ωB97M-V//ωB97X-D3(BJ) run on gas-phase dissociative ionization e⁻ + SiMe3Et → SiMe2Et + CH3⁺ + 2 e⁻ (remark: not checked against measurements) finished: reaction threshold energy from thermochemistry at 0 K = 13.76 eV